| Compound | Symmetry | Method | one-dimensional rms displacement of Cu atoms at 298 K [Å] | one-dimensional rms displacement of Cd atoms at 298 K [Å] | one-dimensional rms displacement of Si atoms at 298 K [Å] | one-dimensional rms displacement of Te atoms at 298 K [Å] | one-dimensional rms displacement of S atoms at 298 K [Å] |
|---|---|---|---|---|---|---|---|
| Cu2CdSiTeS3 | Cm | r²SCAN | 0.131 | 0.126 | 0.088 | 0.099 | 0.098 |